First-principles data

We ran rev-vdW-DF2 on Pd3Ta (100) (space group Pmmn) (slab thickness = 4.5 Å) (remark: doubtful: it includes the strain energy of another functional's geometry) and found that its surface energy per unit area is 2.08 J m-2. When the (11-20) surface of Mo2Ru3Ni (space group P3m1) (8.1 Å film) is calculated with DFT (r2SCAN), the surface energy per unit area is 2.79 J m-2. We ran SevenNet-0 (machine-learned potential) on Al2CuSc3 (101) (space group P4/mmm) (slab thickness = 6.1 Å) and found that its surface energy per unit area is 1.32 J m-2. We ran r2SCAN+D3(BJ) on Zn5ZrMg4 (110) (space group P4/mmm) (slab thickness = 9.1 Å) (remark: doubtful: it includes the strain energy of another functional's geometry) and found that its surface energy per unit area is 1.24 J m-2. When GaCuTi4N2 (11-20) (space group P-6m2) (slab thickness = 5.9 Å) is calculated with DFT-LDA (remark: doubtful: it includes the strain energy of another functional's geometry), the surface energy per unit area is 2.35 J m-2. We ran hybrid DFT (HSE06) on Sn2Nb (100) (space group I4/mcm) (slab thickness = 10.3 Å) (remark: doubtful: it includes the strain energy of another functional's geometry) and found that its surface energy per unit area is 1.78 J m-2. When TiLi2N2 (11-20) (space group P-3m1) (slab thickness = 7.6 Å) is calculated with PET-OMat-S (machine-learned potential), the surface energy per unit area is 1.61 J m-2. When NbRhO4 (100) (space group I41md) (slab thickness = 10.1 Å) is calculated with WC (remark: doubtful: it includes the strain energy of another functional's geometry), the surface energy per unit area is 1.18 J m-2. We ran PET-OMat-S (machine-learned potential) on Al2CoMn2B2 (100) (space group Cmmm) (slab thickness = 5.7 Å) and found that its surface energy per unit area is 2.91 J m-2. When Cu2ScYO4 (11-20) (space group P-3m1) (slab thickness = 6.7 Å) is calculated with DFT (PBEsol), the surface energy per unit area is 0.91 J m-2. When C40 vanadium disilicide (11-20) (slab thickness = 7.5 Å) is calculated with PET-MAD-S 1.6 (machine-learned potential), the surface energy per unit area is 2.40 J m-2. We ran hybrid DFT (HSE06) on the (100) surface of BaPdO3 (space group C2/m) (14.6 Å film) and found that its surface energy per unit area is 0.42 J m-2.